According to r2SCAN+rVV10 with dielectric-dependent hybrid r2SCAN band edges, F-43m AlSb(110) on F-43m InAs(110) has a hole barrier from the film into the substrate of 0.17 eV. As measured, the interface of InAs with AlSb has a valence band offset of 0.11 eV (AlSb's edge is the higher, 300 K).